IrSc3C4 in Immm, No. 71 by r2SCAN → CIE 1976 lightness 70, color coordinate a* -3, b* -2, C*ab 4
Ge3H in R-3m by r²SCAN+rVV10 shifted to the HSE06 gap → refractive index extrapolated to infinite wavelength 3.22, optical dielectric constant 10.4, refractive index at 589 nm 4.10, static electronic birefringence 0.518, birefringence at a wavelength of 589 nm 1.376, photon energy at which the direct absorption coefficient reaches 1 μm⁻¹ 1.71 eV
LaCoNi2 in R-3m by r2SCAN → La 5d PDOS at EF (states/eV/La atom) 0.66, La 4f PDOS at EF (states/eV/La atom) 0.045, Co 3d PDOS at EF (states/eV/Co atom) 0.53, Ni 3d PDOS at EF (states/eV/Ni atom) 0.37
Rb4PdSi2O7 in P-1 by r2SCAN → Vzz(Si) -3.94 ×10²¹ V/m², silicon electric field gradient (EFG) asymmetry parameter 0.38
AgLaCaSe3 in Cmcm, No. 63 by r²SCAN+rVV10 → me* 1.00 m0
SnRh in P63/mmc, No. 194 by r2SCAN → ⟨V_Bader⟩(Rh) 19.4 Å3, ⟨V_Bader⟩(Sn) 18.6 Å3
TiFeCo2 in P4/mmm by r2SCAN → D(EF) 0.58 per eV per atom
Ga4Ru5V in P4/mmm, No. 123 by r2SCAN → average interband ε₂ between 800 and 2500 nm 29